Simulation summary

6H-SiC(0001̄)–ZrB₁₂ interface
functional: r²SCAN
interface energy: 1.38 J/m²

Al₀.₉₃₇₅Ga₀.₀₆₂₅N/In₀.₀₆₂₅Ga₀.₉₃₇₅N grown on GaN(0001)
functional: HSE06+SOC
remark: this method failed a lab check: barrier for holes
hole barrier from the first layer into the second: -0.553 eV